Simulation summary

Within PBEsol, IrNiCu (I4mm) is found to have an electronic DOS in a window of about ±0.2 eV centered on the Fermi energy of 1.306 states/eV per atom and a ⟨vF⟩ of 2.593 10⁵ m/s. Ba2IrZnN (P4/mmm) was studied in BEEF-vdW, where its atomic volume equals 26 Å³/atom. Hg8Se3Te5 (P3m1) was studied in PET-OMAD-S (machine-learned potential), where its formation enthalpy equals -0.1 eV per atom. NbV2C (Cmcm) was studied in PBEsol, where its electron-phonon resistivity at 300 K equals 17 μΩ-cm.